Si on Al's site next to Zr on Al's site in α-Al2O3 (space group R-3c) (charge -2, atom: Al with 3 O at 1.79 Å, 2.4 Å from the defect) was studied in HSE06 ΔSCF on r2SCAN geometries (remark: such values missed their lab check, which had only other elements), where its core-level Al 2p binding-energy shift (relative to the perfect crystal) equals -1.62 eV.
Within HSE06 ΔSCF on r2SCAN geometries, the Zr-vacancy pair (Zr_Al–v_N) in AlN (charge -2, atom: Al with 3 N at 1.97 to 1.98 Å, 1.8 Å from the defect) (remark: such values missed their lab check, which had only other elements) is found to have a core-level Al 2p binding-energy shift (relative to the perfect crystal) of -2.01 eV.